DFT results

| Formula | System | Method | Remark | Result |
|---|---|---|---|---|
| substitutional Te at the Σ5(210)[001] symmetric tilt grain boundary in fcc Cu | one tellurium atom for every 0.14 nm² of grain boundary, elongated normal to it at 0 K with transverse dimensions constrained, 30-site bicrystal of least width 3.6 Å, boundaries separated by 12 Å, strain based on the clean bicrystal's length, positive values tensile | r²SCAN | not fully relaxed; a rearranged structure's, as it has already given way in part | normal stress at 21% elongation 5.5 GPa |
| perfect crystal of bcc Mo | tension normal to (112) at 0 K, lateral lattice fixed, no shear, smallest cell so no slip is possible, tensile stress positive | RPBE | - | normal stress at 0% elongation -0.2 GPa; normal stress at 3% elongation 10.4 GPa; normal stress at 6% elongation 18.6 GPa; normal stress at 9% elongation 24.8 GPa; normal stress at 12% elongation 29.5 GPa; normal stress at 15% elongation 32.9 GPa |